Crystal, Symmetry, Method, Result
CsAg2ZrCl8, P-1, r2SCAN+rVV10, mean Bader charge (Cs) 0.88 e; mean Bader charge (Ag) 0.72 e; mean Bader charge (Zr) 2.45 e; mean Bader charge (Cl) -0.60 e
CuAg2F5, Pbam, r2SCAN+U, mean Bader charge (Ag) 1.04 e; mean Bader charge (Cu) 1.47 e; mean Bader charge (F) -0.71 e
CuIr2Gd2, Immm, DFT-r2SCAN, mean Bader charge (Gd) 1.51 e; mean Bader charge (Ir) -1.43 e; mean Bader charge (Cu) -0.16 e
Ga2CuLa8, C2/m, DFT-r2SCAN, mean Bader charge (La) 0.64 e; mean Bader charge (Cu) -1.65 e; mean Bader charge (Ga) -1.74 e
RhMn2Te6, P-31m, r2SCAN+rVV10, mean Bader charge (Mn) 0.83 e; mean Bader charge (Rh) -0.14 e; mean Bader charge (Te) -0.25 e
W3VCs2O12, R-3m, r2SCAN+U, mean Bader charge (Cs) 0.92 e; mean Bader charge (V) 2.30 e; mean Bader charge (W) 3.24 e; mean Bader charge (O) -1.16 e
HfZrTiPd4As4, Pm, DFT-r2SCAN, mean Bader charge (Hf) 1.73 e; mean Bader charge (Zr) 1.66 e; mean Bader charge (Ti) 1.51 e; mean Bader charge (Pd) -0.44 e; mean Bader charge (As) -0.78 e
Ba3P3N7, P2/c, DFT-r2SCAN, mean Bader charge (Ba) 1.49 e; mean Bader charge (P) 3.55 e; mean Bader charge (N) -2.16 e
Na2FeCO7P, P2_1/m, r2SCAN+U, mean Bader charge (Na) 0.90 e; mean Bader charge (Fe) 1.98 e; mean Bader charge (C) 2.38 e; mean Bader charge (P) 3.88 e; mean Bader charge (O) -1.43 e
SnRu4Sc3, R-3m, DFT-r2SCAN, mean Bader charge (Sc) 1.51 e; mean Bader charge (Ru) -1.21 e; mean Bader charge (Sn) 0.32 e
Sr3Ir4Ga4, I-43m, DFT-r2SCAN, mean Bader charge (Sr) 1.38 e; mean Bader charge (Ir) -1.18 e; mean Bader charge (Ga) 0.14 e
CuIrHf4, P4/mmm, DFT-r2SCAN, mean Bader charge (Hf) 0.83 e; mean Bader charge (Ir) -1.89 e; mean Bader charge (Cu) -1.18 e
Tl2AgU2S6, C2/m, r2SCAN+rVV10, mean Bader charge (Tl) 0.64 e; mean Bader charge (Ag) 0.50 e; mean Bader charge (U) 2.14 e; mean Bader charge (S) -1.01 e
BiCa8As5, I-4, r2SCAN+rVV10, mean Bader charge (Ca) 1.39 e; mean Bader charge (Bi) -1.55 e; mean Bader charge (As) -1.91 e
Al5MgS8, F-43m, DFT-r2SCAN, mean Bader charge (Mg) 1.67 e; mean Bader charge (Al) 2.30 e; mean Bader charge (S) -1.65 e
Ag5MgBa6, Cmmm, DFT-r2SCAN, mean Bader charge (Ba) 1.09 e; mean Bader charge (Mg) -0.55 e; mean Bader charge (Ag) -1.20 e